Rb₂WCl₃I₃ (R3m) by GGA-PBEsol => electronic density of states near the Fermi level (within about 0.2 eV) 1.139 states/eV per atom
YScAl₂O₆ (P3̄m1) by mBJ (remark: doubtful) => m_e* 2.28 mₑ